MS2 run on K3La3S3TeSe2 in Cm, no. 8 (remark: doubtful: it includes the strain energy of another functional's geometry) finished: heat of formation = -1.9 eV/atom
MACE-MPA-0 (machine-learned potential) run on InBNAs in R3m, no. 160 finished: heat of formation = 0.2 eV/atom
PET-OMat-S (machine-learned potential) run on NbW2 in C2/m, no. 12 finished: heat of formation = 0.0 eV/atom
optB88-vdW run on Lu6TaO12 in R-3, no. 148 (remark: doubtful: it includes the strain energy of another functional's geometry) finished: heat of formation = -3.7 eV/atom